Task: estimate the r2SCAN result for cubic ZrPdCuZn (F$\bar{4}$3m).
Answer: volume 15.6 Å³ per atom

Q: What does r2SCAN give for Ni2AlSi2 (P-3m1)?
A: The volume is 12.5 Å³ per atom.